First-principles data

formula & space group & case & method & DMFT refractive index n in the long-wavelength limit \\
\hline
Fe2B2O5 & P-1 & - & PBEsol+DMFT at 600 K with no U on the anions, paramagnetic, at long wavelengths & 1.79 \\
alpha-MnMoO4-type CrVO4 & C2/m & - & r²SCAN+DMFT at 600 K with no U on the anions, paramagnetic, at long wavelengths & 2.39 \\
BiMg2FeO6 (bismuth magnesium iron oxide) & R3, no. 146 & - & PBEsol+DMFT at 600 K with no U on the anions, paramagnetic, at long wavelengths & 2.476 \\
murdochite-type Ni6MnO8 & Fm-3m & u: 5.0, double counting: following, bands: r2scan, kelvin: 600, wavelength: 633 & r²SCAN+DMFT at 600 K with U = 5 eV and no U on the anions, paramagnetic, at long wavelengths & 2.38 \\
NiAsO3 & P1 & - & r²SCAN+DMFT at 600 K with no U on the anions, paramagnetic, at long wavelengths & 1.973 \\
CaZnFe2Ti4O12 & Immm & double counting: following, bands: pbesol, kelvin: 600, wavelength: 633 & PBEsol+DMFT at 600 K with no U on the anions, paramagnetic, at long wavelengths & 2.788 \\
Ni2Mn3O8 (nickel manganese oxide) & C2/m, no. 12 & - & r²SCAN+DMFT at 600 K with no U on the anions, paramagnetic, at long wavelengths & 2.458 \\